r2SCAN gives the (100) surface of Ba4InNbO8 [Cmmm] (ending in 2 O over Ba4InNbO4) an outer atoms move out from slab middle (O) of -0.15 Å. HSE06 predicts that the K3Ta2AsS11(010) surface [Cc, No. 9] (terminated by S over 2 K, from the bulk band edges) has an electron affinity of 2.64 eV. r²SCAN with HSE06 band edges gives In on Ga's site in In3GaO6 [R-3] (site 3b at 0 0 0.5, in the growth that favours it most) a formation energy with Fermi level in mid gap of 0.25 eV. DD-RSH-CAM gives Va(Cu) in BaYCuSe3 [Cmcm, No. 63] (remark: further charges may be stable) a transition level above valence band (+1/-1) of 0.20 eV and a transition level below conduction band (+1/-1) of 1.96 eV. HSE06 gives Si on Ga's site in Ga4As3P [P-43m] a transition level above valence band (+1/0) of 1.67 eV and a transition level below conduction band (+1/0) of 0.00 eV. r2SCAN gives the random-alloy phase of Fe1.5Cu1.5Sn [P6_3/mmc, No. 194] a mixing energy of 81.2 meV/atom, an interaction parameter of 0.433 eV per shared site, a net spin moment of 1.03 μB/atom, a density of 8.70 g/cm³ and a volume above Vegard's law of 0.8 %. r2SCAN gives a self-localized hole in PrHo3S6 [P2_1/m, No. 11] (remark: no self-trapped carrier was found) a trapping energy of 0.00 eV. r2SCAN predicts that C on Si's site next to interstitial H in β-Si3N4 [P63/m] has a metastable transition level above valence band (+1/0) of 2.29 eV, a metastable transition level above valence band (0/-1) of 2.15 eV, a metastable transition level above valence band (-1/-2) of 4.13 eV and a metastable transition level above valence band (-2/-3) of 3.71 eV. HSE06 predicts that the Ti6Ga2O(100) surface [Fm-3m, No. 225] (terminated by Ti2Ga2 over Ti4O, from the bulk band edges) has an ionization potential of 3.75 eV. r2SCAN predicts that the Fe3Al2Si3(10-1) surface [P-1, No. 2] (terminated by FeAl over Si) has a work function of 4.37 eV. r²SCAN+rVV10 predicts that the CdSnAsP(10-11) surface [R3m, No. 160] (terminated by As over Sn and, on the other side, terminated by Cd over P) has a mean surface energy of 0.90 J/m² and a mean tensile surface stress averaged over directions of 1.4 N/m. HSE06 predicts that H(i) in Ba2Y(CO3)2F3 [Pbcn, No. 60] has a transition level above valence band (+1/-1) of 3.87 eV and a transition level below conduction band (+1/-1) of 3.49 eV. r2SCAN predicts that the SrSnSiS4(001) surface [P2_1/m, No. 11] (terminated by Sn over S) has a calculated gap at face of 2.31 eV. r²SCAN with HSE06 band edges gives Va(Si) in Y4Si2O7S3 [I4_1/amd, No. 141] (in the growth that favours it most) (remark: further charges may be stable) a formation energy with Fermi level at valence band top (charge +2) of 5.97 eV, a formation energy with Fermi level at valence band top (charge 0) of 5.17 eV, a formation energy with Fermi level at valence band top (charge -2) of 6.72 eV and a formation energy with Fermi level at valence band top (charge -4) of 9.96 eV. r²SCAN+rVV10 gives the C4H12CaO10(001) surface [P-1, No. 2] (terminated by O over H) a filled surface states above valence top of 0.40 eV and a tensile surface stress averaged over directions of 0.2 N/m. r²SCAN+U gives Fr2ZrW3O12 [C2] a nearest neighbours (W–O) of 1.80 Å, a nearest neighbours (Zr–O) of 2.08 Å and a nearest neighbours (Fr–O) of 3.17 Å. r2SCAN predicts that the LiMgAuSn(100) surface [F-43m, No. 216] (terminated by half a layer of MgSn over LiAu) has a work function of 3.85 eV. r²SCAN+rVV10 predicts that MgSbS2Br [C2/m, No. 12] has a nearest neighbours (Sb–S) of 2.48 Å, a nearest neighbours (Mg–S) of 2.53 Å and a nearest neighbours (Mg–Br) of 2.64 Å. RPA+ on HSE06's orbitals gives Cu migration by the interstitial mechanism in ZrSiO4 (zircon-type, charge +2, unpaired electrons: 1) (remark: this method missed its lab check) a migration barrier (along [0 0 1]) of 0.31 eV. r²SCAN with HSE06 band edges predicts that Mg(Al) in aluminium orthovanadate [P-1, No. 2] (site 2i at 0.46 0.38 0.71, in the growth that favours it most) (remark: further charges may be stable) has a formation energy with Fermi level in mid gap of 0.70 eV. HSE06 predicts that Va(Si)-mediated S(Si) diffusion in 3C-carborundum (neutral, unpaired electrons: 2) (remark: this method missed its lab check) has a migration barrier (in all three dimensions) of 4.72 eV. r2SCAN predicts that the WRu3(0001) surface [P6_3/mmc, No. 194] (terminated by WRu3 over WRu3) has a surface energy of 2.58 J/m2. r²SCAN+rVV10 gives the In4As3P(001) surface [Pmm2, No. 25] (terminated by half a layer of In over AsP, from the bulk band edges) an ionization potential of 4.81 eV. r²SCAN+rVV10 gives the Cd2TeSe(112) surface [P-4m2, No. 115] (terminated by Cd over CdTeSe, from the bulk band edges) an electron affinity of 4.74 eV. r2SCAN predicts that Mg on Al's site next to N on O's site in alpha-Al2O3 [R-3c] (remark: Mg_Al–N_O(-2) is lower with its parts further apart) has a transition level above valence band (-1/-2) of 3.25 eV. r²SCAN+rVV10 with HSE06 band edges predicts that As(S) in Al4(P2S6)3 [C2, No. 5] (site 4c at 0.08 0.18 0.23) has a zero phonon line (electron capture at charge 0) of 1.93 eV, a relaxation energy (electron capture at charge 0) of 0.64 eV, a mean phonon energy (electron capture at charge 0) of 37 meV, a lower bound on the Huang Rhys factor (electron capture at charge 0) of 17.2, a classical barrier to nonradiative capture (electron capture at charge 0) of 0.66 eV and an emission peak if radiative (electron capture at charge 0) of 1.29 eV. r²SCAN+rVV10 with HSE06 band edges gives Zr(Sc) in Na3NdSc2Te6 [C2/m, No. 12] a unpaired electrons (charge +1) of 0.00, a unpaired electrons (charge 0) of 1 and a unpaired electrons (charge -1) of 2. r²SCAN+rVV10 predicts that the (111) surface of C10H8O6Zn [C2/c] (ending in H (out of HC2) over H (out of H2C2), HC (out of ZnHCO3), H, H, HO, C, ZnO3 (out of ZnHCO3), HC2 (out of H2C2), 2 C (out of HC2) and HO2, from the bulk band edges) has an electron affinity of 2.76 eV. r2SCAN predicts that LiPmSmZn [P4mm, No. 99] has a net moment without 4f moments of 0.34 μB per formula unit, a magnetisation without 4f moments of 0.039 T and a spin polarisation at Fermi level percent without 4f moments of 3. r2SCAN predicts that B on Ga's site next to Ga on As's site in zinc-blende GaAs [F-43m] (remark: B_Ga–Ga_As can rearrange into a lower defect) has a transition level above valence band (+1/0) of -0.02 eV and a transition level above valence band (0/-1) of 0.30 eV. r²SCAN with HSE06 band edges gives F(O) in calcium wolframate [I4_1/a, No. 88] an emission width at 300 K (hole capture at charge 0) of 0.69 eV. r2SCAN predicts that the CoGa5(110) surface [I4/mcm, No. 140] (terminated by 2 Ga over Ga and, on the other side, terminated by Ga over CoGa) has a mean surface energy of 0.87 J/m² and a mean tensile surface stress averaged over directions of 1.6 N/m.